initially bare RuAl(110), after adsorbing 8.0 S per nm², removal of one surface atom as Ru(g), 1.00 nm² cell / RPBE//r2SCAN+rVV10 (remark: not checked against measurements; an upper bound; r2SCAN+rVV10's magnetism here may be an artefact) / energy required for removal at the least strongly held site found, any ligands being taken from the surface 7.50 eV
nickel adatom on free-standing single-layer 1T-HfS2 / r2SCAN+rVV10 (remark: not checked against measurements) / uncharged-defect formation energy (μ_Ni from bulk fcc Ni) 0.62 eV
diffusion of the Al self-interstitial along the coincidence interface of Al3Sc(111) with two sheets of graphene, 3:16 interface supercell, layers twisted by 30°, graphene lattice strained 1.8% and 1.8% / RPBE+D4 (remark: the same calculation in r2SCAN missed its lab check; an idealized interface; its dispersion energy is unsure) / migration barrier Em, [10-1] direction 0.42 eV / migration barrier Em, [-12-1] direction 0.42 eV / migration barrier along the easiest direction, referenced to bulk 0.37 eV / migration barrier in the easiest direction minus the bulk's, plus the segregation energy -2.34 eV
a-In-Zn-O (cation ratio In:Zn = 1:1), O atom (bonded to 3 In and 1 Zn; 2.43 Å from the defect) at an O vacancy holding one H (charge +1; as H on metal; the missing O was bonded to 3 In and 1 Zn; nearest metals In at 2.0 Å, In at 2.3 Å, In at 2.5 Å, Zn at 2.6 Å and Zn at 2.6 Å) / LAK on r2SCAN geometries (remark: such values missed their lab check; a learned potential made the glass) / ¹⁷O QCC (C_Q) -2.48 MHz
m-ZrO2, S substituting for O (S_O), O site type: 3 × Zr at mean 2.09 Å, spin polarization 0 μB at q = +2 and 1 μB at q = +1 / HISS + one-dimensional multiphonon theory with HSE06 coupling (remark: it has rearranged away from the named sites; a lower electronic state was found; one charge is never the lowest (negative U); the host also self-traps holes; depends on where the coupling is taken; such values missed their lab check badly, and real capture can be far faster) / hole capture cross-section σp at room temperature via direct multiphonon emission, defect charge q = +1 before capture 3.1e-18 cm²
amorphous Ga-Zn oxide (Ga:Zn = 1:5), Zn atom (bonded to 4 O; 3.75 Å from the defect) at interstitial H (charge -1; as a hydroxyl; nearest metals Zn at 2.4 Å, Zn at 2.4 Å, Zn at 2.6 Å, Zn at 2.6 Å and Zn at 3.3 Å) / DFT-r2SCAN (remark: such values missed their lab check; a learned potential made the glass; it may ionize in a larger cell; metals trap two of the electrons, and in HSE06 such forms are almost never as stable as charge +1; includes a lasting rearrangement of the glass) / ⁶⁷Zn C_Q 17.8 MHz / asymmetry parameter of the nuclear quadrupole interaction 0.83
rutile TiO2 with 1 In for Ti and 1 Ta for Ti in 8 formula units, lowest arrangement found, stress-free, space group Cm, the ideal rutile cell's axes a ≤ b / DFT (LDA) (remark: not checked against measurements; functionals give different space groups; undoped rutile TiO2 comes out much too soft; includes local shifts around the defects) / mean Ti polar displacement along the a axis 0.019 Å / mean Ti polar displacement along the b axis 0.019 Å / mean polar displacement Δ_Ti along c 0.019 Å
Si(100)-(2×1):H with one H bonded to each Si of every dimer, band of the skeletal bend at N bonded to two C and Hf (mixed with the skeletal bend at Hf bonded to five C, two N and Si; motion of the slab's own bonds; 2 modes per cell) at the reacting site after the step Si-H* + HfCp(NMe2)3 → Si-Hf(C5H5)(NMe2)2* + HNMe2, 1.2 nm² per periodic cell / DFT-PBEsol (remark: the product may have lower forms; less sure, as it couples to atoms that were held) / intensity-weighted average harmonic wavenumber 316 cm^-1
SiH2Cl2 on the unpassivated (10-10) face of wurtzite ZnO, 0.75 intact molecules per nm² / rev-vdW-DF2//r2SCAN+rVV10 (remark: not checked against measurements; partly dissociated, with a bond stretched by over 18%; a bond of the surface opens) / adsorption energy E_ads (negative = exothermic) -2.39 eV
Ru(0001) slab, initially bare, with N surface coverage of 1.3 atoms per square nanometre, 0.76 nm² slab cell / r2SCAN+rVV10 / mean Bader charge before modification of surface Ru bonded to 1 N of the added atoms -0.06 e / average Bader charge on surface Ru atoms with 1 added N, after surface modification 0.25 e / mean Ru–Ru back-bond length before modification, for back bonds that stay intact, surface Ru bonded to 1 of the added N 2.656 Å / mean bond distance from surface Ru carrying 1 added N to its back-bonded Ru neighbors, intact bonds, after modification 2.705 Å
an O vacancy in amorphous In-Ga-Zn oxide (In:Ga:Zn = 4:1:1), mean over sites / HSE06 (relaxed in HSE06) (remark: a learned potential made the glass; probably too shallow; leaves out levels buried in the valence band, so may be too shallow; some of its traps are shallow in r2SCAN, and may ionise in a larger cell) / Ed − EC (filled KS defect level), q = 0 -1.13 eV
amorphous HfO2 with 6.7 OH per nm², (ethylcyclopentadienyl)(pyrrolyl)ruthenium adsorbed, 1.19 nm² cell, gas at 10 Pa / transition-state theory on ωB97M-V//r2SCAN+rVV10 (remark: not checked against measurements; one patch of a glass that a learned potential made) / base-10 logarithm of the equilibrium fractional coverage of the intact adsorbate at 250 °C, without reactions 0.0